Simulation summary

At the HSE06 on r²SCAN geometries level, a Zn atom (bonded to 4 O; 3.09 Å from the defect) at an O vacancy holding one H (charge -1; as H on metal; the missing O was bonded to 1 Ga and 3 Zn; nearest metals Ga at 1.7 Å, Zn at 1.8 Å, Zn at 2.3 Å, Zn at 2.6 Å and Zn at 3.1 Å) in gallium zinc oxide (amorphous, 1 Ga per 5 Zn) (remark: such values missed their lab check; a learned potential made the glass; it may ionize in a larger cell; metals trap two of the electrons, and in HSE06 such forms are almost never as stable as charge +1) shows a quadrupole coupling C_Q of ⁶⁷Zn of 18.5 MHz.
According to HSE06 on r²SCAN geometries, a Zn atom (bonded to 4 O; 2.53 Å from the defect) (the lower in coupling of 2 such) at an O vacancy holding two H (charge +2; as one H on metal and a hydroxyl; the missing O was bonded to 1 Ga and 2 Zn; nearest metals Ga at 1.7 Å, Zn at 2.1 Å, Zn at 2.1 Å, Zn at 2.9 Å and Zn at 3.8 Å) in amorphous Ga-Zn oxide (Ga:Zn = 1:1) (remark: such values missed their lab check; a learned potential made the glass) has a quadrupole coupling C_Q of ⁶⁷Zn of -30.4 MHz.
At the LAK on r²SCAN geometries level, a Zn atom (bonded to 5 O at 1.95 to 2.27 Å) in amorphous Ga-Zn oxide (Ga:Zn = 1:2) (defect-free, quenched sample 3) (remark: such values missed their lab check; a learned potential made the glass) shows a quadrupole coupling C_Q of ⁶⁷Zn of 21.6 MHz.
According to HSE06 on r²SCAN geometries, a Zn atom (bonded to 4 O; 3.50 Å from the defect) at an O vacancy holding one H (charge -1; as H on metal; the missing O was bonded to 4 Zn; nearest metals Zn at 1.7 Å, Zn at 1.8 Å, Zn at 1.9 Å, Zn at 2.1 Å and Zn at 3.2 Å) in indium zinc oxide (amorphous, 1 In per 5 Zn) (remark: such values missed their lab check; a learned potential made the glass; it may ionize in a larger cell; metals trap two of the electrons, and in HSE06 such forms are almost never as stable as charge +1; the sign means little, as η is near 1) has a quadrupole coupling C_Q of ⁶⁷Zn of 12.9 MHz.
According to r²SCAN with semicore states, a Zn atom (bonded to 4 O at 1.97 to 2.07 Å) in indium zinc oxide (amorphous, 1 In per 2 Zn) (undefected host, quenched structure no. 3) (remark: such values missed their lab check; a learned potential made the glass) has a quadrupole coupling C_Q of ⁶⁷Zn of 20.5 MHz.
According to r2SCAN, a Zn atom (bonded to 4 O; 2.76 Å from the defect) at an O vacancy holding one H (charge -1; as H on metal; the missing O was bonded to 2 In and 2 Zn; nearest metals In at 2.2 Å, In at 2.3 Å, Zn at 2.4 Å, Ga at 2.9 Å and Zn at 3.0 Å) in amorphous In-Ga-Zn-O (In:Ga:Zn = 2:1:3) (remark: such values missed their lab check; a learned potential made the glass; it may ionize in a larger cell; metals trap two of the electrons, and in HSE06 such forms are almost never as stable as charge +1) has a quadrupole coupling C_Q of ⁶⁷Zn of 16.6 MHz and a field-gradient asymmetry η of 0.57.